DFT results

Task: estimate the PET-OMAD-S (machine-learned potential) result for the (010) face of Ga₂Al₃As₂Sb₃ [Cm] (8.5 Å film).
Answer: surface energy 0.59 J/m2

Task: estimate the PBE+D3(BJ) result for the point defect V_As× in gray As [R3̄m] (32-atom cell).
Answer: mean outward shift of the defect site's first shell of neighbours -0.173 Å and largest shift of a host atom 0.173 Å

Task: estimate the GGA-PBE result for the point defect In_Pd in Pt₃PdSi₂ [C222] (1 in 4).
Answer: lattice constant a 5.642 Å, lattice constant b 6.092 Å, lattice constant c 5.632 Å, mean distance from the doped site to its 10 nearest neighbours 2.788 Å and change in volume per atom 2.401 %

Task: estimate the GGA-PBE result for the point defect P_N (site 3 of 6) in Ga₂AlN₃ [P3m1] (1 in 18).
Answer: lattice constant a 3.229 Å, lattice constant c 15.73 Å, mean distance from the doped site to its 4 nearest neighbours 2.251 Å and change in volume per atom 4.017 %

Q: What does GGA-PBE give for the (110) face of body-centered cubic Mo (11.2 Å film)?
A: The surface energy is 2.84 J/m2.
As measured, Mo (bcc, Im-3m) has a mean surface energy of 2.2 J/m².

Q: What does GGA-PBEsol give for Cd3ZnS2Se2 [Cm]?
A: The theoretical smallest direct gap is 0.866 eV.

Q: What does r²SCAN give for tetragonal zircon BiVO₄ [I4₁/amd] (remark: doubtful: it includes the strain energy of another functional's geometry)?
A: The formation energy is -2.14 eV/atom.

Q: What does PBE+D3(BJ) give for the (0001) face of hcp Ag (7.0 Å film) (remark: doubtful)?
A: The density of states within about 0.2 eV of the Fermi level is 0.301 states/eV per atom.